DFT results

YO2 (space group C2/m) by HSE06+BSE → exciton binding energy (lowest direct state) 2.071 eV, energy of the lowest optically active exciton 3.954 eV, n(589 nm) with excitonic effects 2.096
LuHfNbO6 (space group P-31c) by HSE06+BSE (remark: doubtful) → exciton binding energy (lowest direct state) 1.041 eV, energy of the lowest optically active exciton 4.272 eV, n(589 nm) with excitonic effects 2.180
Li3Sb (space group Fm-3m) by HSE06+BSE → exciton binding energy (lowest direct state) 0.177 eV, energy of the lowest optically active exciton 3.162 eV, n(589 nm) with excitonic effects 3.884
orthorhombic NaGaH4 (space group Cmcm) by HSE06+BSE → exciton binding energy (lowest direct state) 1.113 eV, energy of the lowest optically active exciton 5.020 eV, n(589 nm) with excitonic effects 1.943
trigonal ScGaAl2N4 (space group P3m1), +1% uniaxial strain along [0001], other dimensions held by HSE06+BSE → exciton binding energy (lowest direct state) 0.308 eV, energy of the lowest optically active exciton 3.912 eV, n(589 nm) with excitonic effects 2.423
monoclinic ScAlB2N4 (space group Pm) by HSE06+BSE → exciton binding energy (lowest direct state) 0.406 eV, n(589 nm) with excitonic effects 2.437
tetragonal CaSO4 (space group I4_1/amd) by HSE06+BSE → exciton binding energy (lowest direct state) 1.264 eV, n(589 nm) with excitonic effects 1.726; vs observed: CaSO4 (anhydrite, Cmcm): refractive index = 1.575 (at 589 nm, single value)
tetragonal Ga2S2Te (space group I4_1md) by G0W0+BSE → exciton binding energy (lowest direct state) 0.363 eV, n(589 nm) with excitonic effects 2.649
orthorhombic GaTaO4 (space group Pnc2) by HSE06+BSE → exciton binding energy (lowest direct state) 0.703 eV, n(589 nm) with excitonic effects 2.208
trigonal ScAl5N6 (space group P31m), on the lattice of GaAl5N6 by HSE06+BSE → exciton binding energy (lowest direct state) 0.479 eV, energy of the lowest optically active exciton 5.086 eV, n(589 nm) with excitonic effects 2.256
Na3H2At (space group I4/mmm), +2% biaxial strain in the (001) plane, other dimensions held by HSE06+BSE → exciton binding energy (lowest direct state) 0.640 eV, energy of the lowest optically active exciton 3.740 eV, n(589 nm) with excitonic effects 2.253
hexagonal AlB2N3 (space group P6_3mc), -1.5% biaxial strain in the (0001) plane, other dimensions held by HSE06+BSE → exciton binding energy (lowest direct state) 0.404 eV, energy of the lowest optically active exciton 5.998 eV, n(589 nm) with excitonic effects 2.186
tetragonal SrC2 (space group I4/mmm), -4.5% biaxial strain in the (001) plane, other dimensions held by HSE06+BSE → exciton binding energy (lowest direct state) 0.664 eV, n(589 nm) with excitonic effects 2.077
monoclinic Mg5CdO6 (space group P2/m) by HSE06+BSE → exciton binding energy (lowest direct state) 0.504 eV, n(589 nm) with excitonic effects 1.855
monoclinic Sc2O3 (space group C2/m) by HSE06+BSE → exciton binding energy (lowest direct state) 0.574 eV, energy of the lowest optically active exciton 5.152 eV, n(589 nm) with excitonic effects 2.138; vs observed: Sc2O3 (phase not stated): refractive index = 1.994 (at 589 nm, only one index listed)
rhombohedral Li3MoO3F3 (space group R3), +2% biaxial strain in the (0001) plane by HSE06+BSE → exciton binding energy (lowest direct state) 3.011 eV, energy of the lowest optically active exciton 4.029 eV, n(589 nm) with excitonic effects 1.789
rhombohedral Rb2AuCl (space group R-3m) by HSE06+BSE → exciton binding energy (lowest direct state) 1.308 eV, energy of the lowest optically active exciton 2.196 eV
α-quartz SiO2 (space group P3_221), +1.5% uniaxial strain along [0001] by HSE06+BSE → exciton binding energy (lowest direct state) 1.159 eV, n(589 nm) with excitonic effects 1.597; vs observed: unstrained SiO2 (quartz, P3121): refractive index = 1.54 (rounded); unstrained SiO2 (α-quartz, P3121): exciton binding energy = 0.6 eV (single crystal, approximate, absorption edge minus first exciton peak)
trigonal NaSrAlF6 (space group P312) by HSE06+BSE → exciton binding energy (lowest direct state) 1.851 eV, energy of the lowest optically active exciton 7.385 eV, n(589 nm) with excitonic effects 1.449
monoclinic BaNb2O6 (space group C2/m) by G0W0+BSE → exciton binding energy (lowest direct state) 1.207 eV, energy of the lowest optically active exciton 4.832 eV, n(589 nm) with excitonic effects 2.017
orthorhombic TeSeO4 (space group Ima2) by HSE06+BSE → exciton binding energy (lowest direct state) 0.573 eV, energy of the lowest optically active exciton 3.889 eV, n(589 nm) with excitonic effects 2.297
H (space group P63/mmc) by HSE06+BSE → exciton binding energy (lowest direct state) 2.944 eV, energy of the lowest optically active exciton 7.073 eV, n(589 nm) with excitonic effects 1.403; vs observed: H2 (solid, P63/mmc): refractive index = 1.13 (at 514 nm, 4.4 K, parahydrogen)
scheelite-type YVO4, +2% uniaxial strain along [001], other dimensions held by HSE06+BSE → exciton binding energy (lowest direct state) 1.063 eV, energy of the lowest optically active exciton 3.730 eV, n(589 nm) with excitonic effects 2.256; vs observed: unstrained YVO4 (zircon type, I41/amd): refractive index = 1.98 (at 589 nm, synthetic)
KO (space group P42/mnm) by HSE06+BSE → exciton binding energy (lowest direct state) 2.408 eV
rhombohedral CsZn2BO3Cl2 (space group R32) by G0W0+BSE → exciton binding energy (lowest direct state) 1.095 eV, energy of the lowest optically active exciton 6.197 eV, n(589 nm) with excitonic effects 1.601
monoclinic LiLu2TaO6 (space group P2_1/c), on the lattice of LiLa2TaO6 by HSE06+BSE (remark: doubtful) → exciton binding energy (lowest direct state) 0.899 eV, energy of the lowest optically active exciton 4.864 eV, n(589 nm) with excitonic effects 2.113
CaHe2SnF6 (space group Fm-3m) by HSE06+BSE → exciton binding energy (lowest direct state) 3.306 eV, energy of the lowest optically active exciton 5.869 eV, n(589 nm) with excitonic effects 1.446
orthorhombic ZnV2O6 (space group Amm2) by HSE06+BSE → exciton binding energy (lowest direct state) 1.326 eV, energy of the lowest optically active exciton 2.230 eV
trigonal ZrGe2O6 (space group P-31m) by HSE06+BSE → exciton binding energy (lowest direct state) 0.611 eV, energy of the lowest optically active exciton 4.970 eV, n(589 nm) with excitonic effects 2.123
tetragonal Ba3AlO4F (space group I4/mcm) by HSE06+BSE → exciton binding energy (lowest direct state) 0.643 eV, n(589 nm) with excitonic effects 1.968
AgNO3 (space group R-3c) by HSE06+BSE → exciton binding energy (lowest direct state) 1.856 eV, energy of the lowest optically active exciton 2.978 eV
alpha-hexacelsian (BaAl2Si2O8) by HSE06+BSE → exciton binding energy (lowest direct state) 1.043 eV, energy of the lowest optically active exciton 5.836 eV, n(589 nm) with excitonic effects 1.664; vs observed: BaAl2Si2O8 (celsian, C2/c): refractive index = 1.59 (at 589 nm, single listed value)